{"formula": "monoclinic zirconium(IV) oxide", "sg": "P2₁/c, monoclinic", "case": "Cr_Zr, charge -1, spin 3/2, about C1 symmetry, nucleus: Zr with 7 O at 2.05 to 2.31 Å, 3.3 Å from the atom with the most spin", "xc": "DD-PBE0 on HSE06 geometries", "remark": "not checked against measurements", "quadrupole coupling eQVzz/h of ⁹¹Zr [MHz]": -28.5}
{"formula": "ordered Hf₀.₅Zr₀.₅O₂", "sg": "Pc, monoclinic", "case": "F_O-N_O associate, polar orthorhombic phase, Hf and Zr in alternate (001) planes, charge +1, spin 1/2, on the O site with 1 Hf and 2 Zr at a mean 2.11 Å and the O site with 2 Hf and 1 Zr at a mean 2.11 Å, about C1 symmetry, nucleus: Zr with 6 O at 2.03 to 2.30 Å and 1 N at 2.22 Å, 2.22 Å from the atom with the most spin", "xc": "PBEsol on HSE06 geometries", "remark": "this charge is never the stable one; the sign means little, as η is near 1", "quadrupole coupling eQVzz/h of ⁹¹Zr [MHz]": 15.8}